compound; symmetry; functional; in-plane hole mobility (ab plane of a tetragonal, trigonal or hexagonal crystal) [cm²/Vs]
AsCdGaS; R3m; PBEsol, with HSE06's band energies; 450